| Crystal | Symmetry | Case | Method | Volume [Å³ per atom] |
|---|---|---|---|---|
| BaSrPdAg | Amm2 | (001) biaxial strain, ε = +1% | vdW-DF-cx | 30.3 |
| La2NiAg | R3m | - | vdW-DF | 29.4 |